Calculations on CsCl-type YCu (at the r2SCAN equilibrium geometry) with LAK yield an average Fermi velocity of 6.64 ×10⁵ m/s. With HSE, we obtain for SrHgSn (P6_3mc) (at the r2SCAN equilibrium geometry) (remark: its Fermi surface is small, so slight doping could change this greatly) an average Fermi velocity of 6.65 ×10⁵ m/s. Calculations on NbRh (Pmma) (r2SCAN-optimized geometry with lattice parameters b < c < a) with r²SCAN yield an average Fermi velocity of 4.95 ×10⁵ m/s. Calculations on half-Heusler MgPtSb (at the r2SCAN equilibrium geometry) with r²SCAN yield an average Fermi velocity of 9.23 ×10⁵ m/s. Calculations on ScFeB4 (Pbam) (after r2SCAN structural relaxation, unit cell with c < a < b) with HSE yield an average Fermi velocity of 3.89 ×10⁵ m/s. Calculations on Zr5Sb4 (P6_3/mcm) (at the r2SCAN equilibrium geometry) with r²SCAN+SOC yield an average Fermi velocity of 3.69 ×10⁵ m/s. Calculations on K2Mg5Sn3 (I4/mmm) (at the r2SCAN equilibrium geometry) with LAK yield an average Fermi velocity of 3.37 ×10⁵ m/s. With GGA-PBEsol, we obtain for β-tungsten monoboride (Cmcm) (after r2SCAN structural relaxation, unit cell with c < a < b) an average Fermi velocity of 7.70 ×10⁵ m/s. Calculations on D024 HfPd3 (at the r2SCAN equilibrium geometry) with GGA-PBEsol yield an average Fermi velocity of 5.93 ×10⁵ m/s. With r²SCAN, we obtain for Ru4Al3B2 (P4/mmm) (r2SCAN structure) an average Fermi velocity of 5.01 ×10⁵ m/s. Calculations on NiRhP (P-62m) (r2SCAN structure) with GGA-PBEsol yield an average Fermi velocity of 3.16 ×10⁵ m/s. With LAK, we obtain for ε-TiH2 (I4/mmm) (r2SCAN structure) an average Fermi velocity of 3.45 ×10⁵ m/s. With r²SCAN, we obtain for KNb4O6 (P4/mmm) (at the r2SCAN equilibrium geometry) an average Fermi velocity of 4.92 ×10⁵ m/s. Calculations on Zr5AlPb3 (P6_3/mcm) (at the r2SCAN equilibrium geometry) with GGA-PBEsol yield an average Fermi velocity of 3.20 ×10⁵ m/s. Calculations on A15 Nb3In (at the r2SCAN equilibrium geometry) with r²SCAN (remark: the lattice has imaginary phonons at 295 K in one or more functionals) yield an average Fermi velocity of 2.95 ×10⁵ m/s. Calculations on La7Ir3 (P6_3mc) (at the r2SCAN equilibrium geometry) with r²SCAN yield an average Fermi velocity of 2.28 ×10⁵ m/s.